DFT results

1. wurtzite GaN, Pd_i: r²SCAN with HSE06 band edges (remark: a lower state may be missing; such peaks were too low in GaN) luminescence peak if a centre of charge +1 captures an electron radiatively 1.31 eV
2. supported Ru_6 cluster on bare RuAl(110), lowest-energy geometry found, no chemical reaction with the support: RPBE (remark: the same calculation in r2SCAN+rVV10 missed its lab check; a larger cell may hold a lower, longer shape) binding energy per atom relative to isolated adatoms (positive = bound) 0.49 eV, binding energy of one atom to the rest of the adsorbed cluster, relative to an isolated adatom (positive if bound) 0.64 eV, energy per atom relative to the bulk metal 0.93 eV, binding energy per atom relative to free atoms (positive = bound) 5.05 eV, fragmentation energy into adsorbed clusters of 4 and 2 atoms 0.64 eV, fragmentation energy into adsorbed clusters of 3 and 3 atoms 1.27 eV
3. adsorbate-free Ru(0001), surface Ru atom (bonded to 9 Ru, and to N of the adsorbate; 0.1 Å above the adsorbate-free surface's top heavy atom) beside intact adsorbed MeNH2, adsorbate coverage of 0.99 per nm²: RPBE ΔSCF on r²SCAN+rVV10 geometries (remark: its lab check passed, but had no case like this) EB(Ru 3d5/2) (EF = 0, calibrated to one experimental line) 279.85 eV, Ru 3d5/2 CLS relative to the substrate component -0.15 eV
4. Pt (Fm-3m), Au on Pt's site: DFT (PBEsol) (remark: this method missed its lab check) Ω_rel 1.8 Å³, strain derivative of the formation energy under tensile biaxial strain in the (111) plane -25 meV/%, formation energy change per unit tensile strain under [100] uniaxial stress -6 meV/%